Simulation summary

* Si(110), with one H on each top Si atom, reaction AsH3 → AsH2* + H* (opening one of the surface's Si-Si bonds), 1.25 nm² cell: rev-vdW-DF2//r²SCAN+rVV10 (remark: r2SCAN+rVV10 missed its lab check on barriers) activation barrier (from the adsorbed state) 2.09 eV, transition-state energy (relative to the separated reactants) 1.94 eV
* amorphous InGaZnO4 of low density (5.53 g/cm³), O atom (bonded to 2 In and 1 Ga at 1.89 to 2.11 Å), defect-free, quenched sample 2: DFT-r2SCAN (remark: such values missed their lab check; a learned potential made the glass) quadrupole coupling C_Q of ¹⁷O 4.72 MHz, field-gradient asymmetry η 0.47
* 4-atom Ta cluster on α-SiO2(101) (cristobalite) with a surface F density of 4.9 nm⁻², lowest-energy structure found, unreacted with the surface: HSE06+D3(BJ)//r²SCAN+rVV10 (remark: the same calculation in r2SCAN+rVV10 missed its lab check; rests on an intact structure that is metastable against reacting with the surface) binding energy per atom against isolated adatoms (positive if bound) 3.89 eV, binding energy per atom against free atoms (positive if bound) 4.27 eV, energy to split into adsorbed clusters of 2 and 2 atoms 6.10 eV
* hydroxylated monoclinic HfO2(-111), with 2.3 terminal OH and 2.3 bridging OH per nm², Cl atom (bonded to Hf of the surface; accepting an H bond from O) of reacted SiH3Cl (split into SiH3 (on Hf and O) and Cl (on Hf)), coverage 0.76 per nm²: r²SCAN on r²SCAN+rVV10 geometries (remark: other products may be lower) Bader charge of Cl (ground state) -0.72 e, Bader charge of Cl (with the core hole, counting its charge) 0.04 e, adsorbate's gain of Bader electrons with the core hole (which overstates the charge transfer) 0.21